{"formula": "electron-impact dissociative attachment of CHClBrI gas forming CHBrI and Cl⁻", "xc": "CCSD(T)//ωB97X-D3(BJ)", "remark": "not checked against measurements", "thermochemical threshold energy at 0 K [eV]": -0.41}
{"formula": "near-interface oxygen vacancy at Al2O3/4H-SiC(0001)", "case": "3.1 Å into amorphous Al2O3 from interface 2 (C face, (000-1), of 4H-SiC), site bonded to 3 Al", "xc": "TASK", "remark": "one site in one model; a nearby site is lower; a lower state of another sort isn't counted; a lower structure may be missing; the same calculation in HSE06 missed its lab check", "effective correlation energy U (charge +1) [eV]": 0.68}
{"formula": "electron-induced dipolar dissociation (DD) of an isolated In(SH) molecule into In⁺ and [SH]⁻", "xc": "B2GP-PLYP-D3(BJ)//ωB97X-D3(BJ)", "remark": "not checked against measurements", "thermochemical threshold energy at 0 K [eV]": 6.79}
{"formula": "a-InZnO (In:Zn = 2:1)", "case": "O atom (bonded to 3 In; 1.85 Å from the defect) at interstitial H (charge +1; as a hydroxyl; nearest metals In at 2.6 Å, Zn at 2.6 Å, In at 2.7 Å, In at 3.1 Å and In at 3.2 Å)", "xc": "DFT-r2SCAN", "remark": "such values missed their lab check; a learned potential made the glass; includes a lasting rearrangement of the glass", "quadrupole coupling C_Q of ¹⁷O [MHz]": 4.06, "field-gradient asymmetry η": 0.62}
{"formula": "hydroxylated monoclinic ZrO2(-111) facet bearing 4.5 bridging OH groups per square nanometer", "case": "reaction C3H9Si* + H2 → C3H10Si + H* at a full inhibitor layer of (dimethylamino)trimethylsilane (bound by SiMe3(NMe2) + H* → SiC3H9* + C2H7N; 3.0 per nm²), 1.33 nm² supercell, gas pressure 10 Pa", "xc": "transition-state theory on optB88-vdW//r2SCAN+rVV10", "remark": "r2SCAN+rVV10 missed its lab check on layers' densities and losses; with estimated vibrations", "log10 of the net rate per site in s⁻¹, ignoring competing reactions (150 °C)": -23.0, "log10 of the net rate per site in s⁻¹, ignoring competing reactions (250 °C)": -18.1, "log10 of the net rate per site in s⁻¹, ignoring competing reactions (350 °C)": -14.8, "log10 of the net rate per site in s⁻¹, ignoring competing reactions (450 °C)": -12.3}
{"formula": "InGaZnO4 (R3m) with Ti on 11.1% of the Zn sites (1.4×10²¹ cm⁻³)", "case": "crystal with Ga and Zn in separate layers, periodic array of neutral dopants, at the undoped r2SCAN lattice, no spin-orbit coupling", "xc": "HSE06 on r2SCAN geometries", "remark": "not checked against measurements", "calculated band gap of the undoped host [eV]": 2.995}
{"formula": "tin on the gallium site with added hydrogen near the interface of a-HfO2 on a-InGa3Zn2O8", "case": "at a depth of 1.4 Å in amorphous InGa3Zn2O8 from interface 1", "xc": "HISS", "remark": "one site in one model; a metastable level in HSE06; the glass itself may hold the carrier; the passivant doesn't stay bonded at the defect; the same calculation in HSE06 missed its lab check", "transition level above valence band of amorphous InGa3Zn2O8 (+1/0) [eV]": 3.59}
{"formula": "gas-phase ion-pair formation e⁻ + Si(NMe2)(OMe) → Si(NMe2)⁺ + OCH3⁻ + e⁻", "xc": "r2SCAN-D4//ωB97X-D3(BJ)", "remark": "not checked against measurements", "thermochemical threshold energy at 0 K [eV]": 9.49}
{"formula": "Pd cluster (n = 2) deposited on α-cristobalite SiO2(101) with 4.9 Q³ (single) silanols per nm²", "case": "lowest-energy geometry found, no chemical reaction with the support", "xc": "r2SCAN+rVV10", "remark": "this method missed its lab check", "binding energy per atom against isolated adatoms (positive if bound) [eV]": 0.26, "energy to detach one atom as an isolated adatom [eV]": 0.52, "binding energy per atom against free atoms (positive if bound) [eV]": 1.72}
{"formula": "a-InGaZnO (In:Ga:Zn = 2:1:1)", "case": "O atom (bonded to 2 In, 1 Ga and 1 Zn at 1.90 to 2.40 Å), no defects, quench #7", "xc": "DFT-r2SCAN", "remark": "such values missed their lab check; a learned potential made the glass", "quadrupole coupling C_Q of ¹⁷O [MHz]": 2.90, "field-gradient asymmetry η": 0.64}
{"formula": "ZrB2", "sg": "P6/mmm", "case": "Al migration by the interstitial mechanism", "xc": "RPBE on r2SCAN geometries", "remark": "not checked against measurements; may not be converged with the cell's size; a lower path may be missing", "solution energy at the highest saddle (against bulk Al) [eV]": 12.04}
{"formula": "Sc-substituted rutile TiO2 with interstitial hydrogen (8-f.u. supercell, 2 Sc_Ti, 2 H_i)", "case": "stress-free P1 cell, most stable atomic arrangement found, axes from the ideal rutile unit cell (a ≤ b)", "xc": "DFT-PBEsol", "remark": "not checked against measurements; undoped rutile TiO2 comes out much too soft; includes local shifts around the defects", "mean polar displacement of Ti along a [Å]": 0.076, "mean polar displacement of Ti along b [Å]": 0.026, "mean polar displacement of Ti along c [Å]": 0.017, "ionic polarization from formal charges [μC/cm²]": 9.6}